{"compound": "Ra2Fe4AsP3", "space_group": "Amm2", "method": "PET-MAD-S 1.6 (machine-learned potential)", "G_VRH [GPa]": 50.44, "Hill-averaged Young's modulus [GPa]": 123.9, "ν_H": 0.229, "longitudinal sound velocity v_l (polycrystalline) [km s⁻¹]": 4.472, "isotropic aggregate V_S [km s⁻¹]": 2.652, "Debye temperature from elastic constants [K]": 324.7}
{"compound": "BeZn2S2Se", "space_group": "#119", "method": "PET-OMAD-S+D3(BJ) (machine-learned potential)", "G_VRH [GPa]": 36.99, "Hill-averaged Young's modulus [GPa]": 96.40, "elastic stiffness c11 [GPa]": 140.8, "elastic stiffness c12 [GPa]": 37.24, "elastic stiffness c13 [GPa]": 65.56, "elastic stiffness c33 [GPa]": 116.5}
{"compound": "CuAgBi2O4", "space_group": "C2/m", "method": "PBEsol0", "G_VRH [GPa]": 20.12, "Hill-averaged Young's modulus [GPa]": 53.86, "Γ-point frequency of the computational cell's topmost phonon branch [cm⁻¹]": 669.9, "E_mix (ref. CuBiO2 and AgBiO2, both C2/m) [meV/atom]": -2.558, "ν_H": 0.338, "longitudinal sound velocity v_l (polycrystalline) [km s⁻¹]": 3.221}
{"compound": "SrAg3Ga2", "space_group": "#191", "method": "PET-OMAD-S (machine-learned potential)", "G_VRH [GPa]": 27.11, "Hill-averaged Young's modulus [GPa]": 71.62, "elastic stiffness c11 [GPa]": 94.34, "elastic stiffness c12 [GPa]": 43.65, "elastic stiffness c13 [GPa]": 52.36, "elastic stiffness c33 [GPa]": 122.7}
{"compound": "CdZnAl4O8", "space_group": "R3m", "method": "PET-MAD-S 1.6 (machine-learned potential)", "G_VRH [GPa]": 73.93, "Hill-averaged Young's modulus [GPa]": 196.4, "elastic stiffness c11 [GPa]": 307.0, "elastic stiffness c12 [GPa]": 128.1, "elastic stiffness c13 [GPa]": 126.2, "elastic stiffness c33 [GPa]": 346.3}
{"compound": "LiZnN", "space_group": "#216", "method": "PET-OMAD-S (machine-learned potential)", "G_VRH [GPa]": 92.08, "Hill-averaged Young's modulus [GPa]": 221.2, "elastic stiffness c11 [GPa]": 285.9, "elastic stiffness c12 [GPa]": 41.99, "elastic stiffness c44 [GPa]": 76.18, "ν_H": 0.201}
{"compound": "H6O2ICl", "space_group": "R3m", "method": "rVV10", "G_VRH [GPa]": 6.63, "Hill-averaged Young's modulus [GPa]": 16.99, "elastic stiffness c11 [GPa]": 32.17, "elastic stiffness c12 [GPa]": 14.29, "elastic stiffness c13 [GPa]": 9.58, "elastic stiffness c33 [GPa]": 10.36}
{"compound": "BaSnTe2", "space_group": "#166", "method": "PET-OMat-S (machine-learned potential)", "G_VRH [GPa]": 17.78, "Hill-averaged Young's modulus [GPa]": 45.18, "elastic stiffness c11 [GPa]": 53.44, "elastic stiffness c12 [GPa]": 16.58, "elastic stiffness c13 [GPa]": 26.29, "elastic stiffness c33 [GPa]": 50.61}
{"compound": "SnPbYI7", "space_group": "#8", "method": "PET-OMAD-S (machine-learned potential)", "G_VRH [GPa]": 6.88, "Hill-averaged Young's modulus [GPa]": 16.97, "ν_H": 0.234, "longitudinal sound velocity v_l (polycrystalline) [km s⁻¹]": 1.910, "isotropic aggregate V_S [km s⁻¹]": 1.126, "Debye temperature from elastic constants [K]": 108.7}
{"compound": "Cu2ZnCl4", "space_group": "P-42m", "method": "PET-OMat-S (machine-learned potential)", "G_VRH [GPa]": 11.28, "Hill-averaged Young's modulus [GPa]": 29.68, "elastic stiffness c11 [GPa]": 35.53, "elastic stiffness c12 [GPa]": 21.09, "elastic stiffness c13 [GPa]": 23.03, "elastic stiffness c33 [GPa]": 35.38}
{"compound": "Ti2VAu", "space_group": "#40", "method": "PBEsol", "G_VRH [GPa]": 90.80, "Hill-averaged Young's modulus [GPa]": 231.6, "ν_H": 0.275, "longitudinal sound velocity v_l (polycrystalline) [km s⁻¹]": 5.593, "isotropic aggregate V_S [km s⁻¹]": 3.115, "Debye temperature from elastic constants [K]": 416.5}
{"compound": "ordered Rb0.5Cs0.5ScTe2", "space_group": "#187", "method": "PET-MAD-S 1.6 (machine-learned potential)", "G_VRH [GPa]": 20.40, "Hill-averaged Young's modulus [GPa]": 50.47, "elastic stiffness c11 [GPa]": 56.27, "elastic stiffness c12 [GPa]": 17.01, "elastic stiffness c13 [GPa]": 19.50, "elastic stiffness c33 [GPa]": 64.03}
{"compound": "K3LaTb2S6", "space_group": "#12", "method": "PBEsol", "G_VRH [GPa]": 26.51, "Hill-averaged Young's modulus [GPa]": 66.05, "Γ-point frequency of the computational cell's topmost phonon branch [cm⁻¹]": 257.1, "largest local spin magnetic moment μ_spin [μB]": 5.862, "E_mix (ref. KTbS2 and KLaS2, both R-3m) [meV/atom]": 5.237, "ν_H": 0.246}
{"compound": "Ba2Sb", "space_group": "#225", "method": "PET-OMAD-S (machine-learned potential)", "G_VRH [GPa]": 10.20, "Hill-averaged Young's modulus [GPa]": 27.16, "elastic stiffness c11 [GPa]": 40.43, "elastic stiffness c12 [GPa]": 20.00, "elastic stiffness c44 [GPa]": 10.19, "ν_H": 0.331}
{"compound": "Ga3AlP3N", "space_group": "#160", "method": "PBEsol", "G_VRH [GPa]": 52.82, "Hill-averaged Young's modulus [GPa]": 134.4, "elastic stiffness c11 [GPa]": 170.0, "elastic stiffness c12 [GPa]": 65.72, "elastic stiffness c13 [GPa]": 50.81, "elastic stiffness c33 [GPa]": 212.6}
{"compound": "SrMg2In", "space_group": "#216", "method": "PBEsol", "G_VRH [GPa]": 18.83, "Hill-averaged Young's modulus [GPa]": 47.63, "elastic stiffness c11 [GPa]": 48.58, "elastic stiffness c12 [GPa]": 26.42, "elastic stiffness c44 [GPa]": 26.85, "intraband plasma frequency ω_p (isotropic average) [eV]": 4.986}
{"compound": "Mo6BGe2", "space_group": "#162", "method": "PET-MAD-S 1.6 (machine-learned potential)", "G_VRH [GPa]": 56.62, "Hill-averaged Young's modulus [GPa]": 150.1, "elastic stiffness c11 [GPa]": 205.9, "elastic stiffness c12 [GPa]": 61.46, "elastic stiffness c13 [GPa]": 149.7, "elastic stiffness c33 [GPa]": 267.2}
{"compound": "ordered Sn0.75Si0.25O2", "space_group": "#65", "method": "r2SCAN", "G_VRH [GPa]": 118.2, "Hill-averaged Young's modulus [GPa]": 302.5, "ν_H": 0.280, "longitudinal sound velocity v_l (polycrystalline) [km s⁻¹]": 7.733, "isotropic aggregate V_S [km s⁻¹]": 4.273, "Debye temperature from elastic constants [K]": 638.3}
{"compound": "K2CaTa2O7", "space_group": "#139", "method": "PBEsol", "G_VRH [GPa]": 60.41, "Hill-averaged Young's modulus [GPa]": 152.4, "elastic stiffness c11 [GPa]": 308.5, "elastic stiffness c12 [GPa]": 50.81, "elastic stiffness c13 [GPa]": 42.83}
{"compound": "Li2KInCl6", "space_group": "#148", "method": "MACE-MPA-0 (machine-learned potential)", "G_VRH [GPa]": 7.77, "Hill-averaged Young's modulus [GPa]": 19.64, "ν_H": 0.265, "longitudinal sound velocity v_l (polycrystalline) [km s⁻¹]": 3.264, "isotropic aggregate V_S [km s⁻¹]": 1.847, "Debye temperature from elastic constants [K]": 202.0}
{"compound": "CaLaYZn", "space_group": "#139", "method": "PET-OMat-S (machine-learned potential)", "G_VRH [GPa]": 16.35, "Hill-averaged Young's modulus [GPa]": 41.30, "elastic stiffness c11 [GPa]": 58.55, "elastic stiffness c12 [GPa]": 15.12, "elastic stiffness c13 [GPa]": 21.09, "elastic stiffness c33 [GPa]": 34.91}
{"compound": "AgZn2AlS2O2", "space_group": "#42", "method": "SevenNet-l3i5+D3(BJ) (machine-learned potential)", "G_VRH [GPa]": 21.94, "Hill-averaged Young's modulus [GPa]": 60.37, "Γ-point frequency of the computational cell's topmost phonon branch [cm⁻¹]": 692.3, "E_mix (ref. AgZn2AlS4 and AgZn2AlO4, both I-42m) [meV/atom]": 67.03, "ν_H": 0.376, "longitudinal sound velocity v_l (polycrystalline) [km s⁻¹]": 4.829}
{"compound": "ZnGa4P4S", "space_group": "#160", "method": "PET-MAD-S 1.6 (machine-learned potential)", "G_VRH [GPa]": 46.50, "Hill-averaged Young's modulus [GPa]": 116.0, "elastic stiffness c11 [GPa]": 147.9, "elastic stiffness c12 [GPa]": 44.92, "elastic stiffness c13 [GPa]": 36.04, "elastic stiffness c33 [GPa]": 157.3}
{"compound": "ZnSc2InN", "space_group": "#123", "method": "MACE-MPA-0 (machine-learned potential)", "G_VRH [GPa]": 57.57, "Hill-averaged Young's modulus [GPa]": 142.3, "elastic stiffness c11 [GPa]": 186.6, "elastic stiffness c12 [GPa]": 61.86, "elastic stiffness c13 [GPa]": 66.00, "elastic stiffness c33 [GPa]": 93.95}
{"compound": "LiGeNO", "space_group": "#160", "method": "PET-OMat-S (machine-learned potential)", "G_VRH [GPa]": 66.95, "Hill-averaged Young's modulus [GPa]": 163.1, "elastic stiffness c11 [GPa]": 270.5, "elastic stiffness c12 [GPa]": 67.78, "elastic stiffness c13 [GPa]": 22.52, "elastic stiffness c33 [GPa]": 151.1}
{"compound": "ordered Sr0.2Ca0.8O", "space_group": "#12", "method": "MACE-MPA-0 (machine-learned potential)", "G_VRH [GPa]": 71.37, "Hill-averaged Young's modulus [GPa]": 173.8, "ν_H": 0.218, "longitudinal sound velocity v_l (polycrystalline) [km s⁻¹]": 7.333, "isotropic aggregate V_S [km s⁻¹]": 4.406, "Debye temperature from elastic constants [K]": 590.8}
{"compound": "GeO2", "space_group": "Pna21", "method": "PET-OMAD-S (machine-learned potential)", "G_VRH [GPa]": 20.24, "Hill-averaged Young's modulus [GPa]": 45.21, "ν_H": 0.117, "longitudinal sound velocity v_l (polycrystalline) [km s⁻¹]": 3.543, "isotropic aggregate V_S [km s⁻¹]": 2.334, "Debye temperature from elastic constants [K]": 304.5, "experimental value": "GeO2 (amorphous): Young's modulus 43 GPa, longitudinal speed of sound 3.61 km/s (290 K), transverse speed of sound 2.21 km/s (290 K); GeO2 (amorphous, vitreous): shear modulus 18.1 GPa (298 K), Poisson's ratio 0.197 (298 K); GeO2 (tetragonal, P42/mnm): Debye temperature 870 K"}
{"compound": "Ir2MgAl", "space_group": "#123", "method": "PET-OMat-S (machine-learned potential)", "G_VRH [GPa]": 100.7, "Hill-averaged Young's modulus [GPa]": 253.2, "elastic stiffness c11 [GPa]": 314.3, "elastic stiffness c12 [GPa]": 117.6, "elastic stiffness c13 [GPa]": 112.5, "elastic stiffness c33 [GPa]": 259.0}
{"compound": "In2Ga3AlN6", "space_group": "#156", "method": "GFN1-xTB (tight binding)", "G_VRH [GPa]": 40.68, "Hill-averaged Young's modulus [GPa]": 106.1, "elastic stiffness c11 [GPa]": 147.8, "elastic stiffness c12 [GPa]": 62.38, "elastic stiffness c13 [GPa]": 54.67, "elastic stiffness c33 [GPa]": 175.0}
{"compound": "moncheite (PtTe2)", "method": "PET-OMAD-S (machine-learned potential)", "G_VRH [GPa]": 23.65, "Hill-averaged Young's modulus [GPa]": 63.03, "elastic stiffness c11 [GPa]": 149.9, "elastic stiffness c12 [GPa]": 54.10, "elastic stiffness c13 [GPa]": 51.48, "elastic stiffness c33 [GPa]": 51.48}
{"compound": "BiSb3Se6", "space_group": "Cm", "method": "PET-OMAD-S+D3(BJ) (machine-learned potential)", "G_VRH [GPa]": 16.51, "Hill-averaged Young's modulus [GPa]": 44.08, "ν_H": 0.335}
{"compound": "WMoPtNi", "space_group": "#47", "method": "PET-OMat-S (machine-learned potential)", "G_VRH [GPa]": 108.8, "Hill-averaged Young's modulus [GPa]": 285.4, "ν_H": 0.311, "longitudinal sound velocity v_l (polycrystalline) [km s⁻¹]": 5.085, "isotropic aggregate V_S [km s⁻¹]": 2.662, "Debye temperature from elastic constants [K]": 364.2}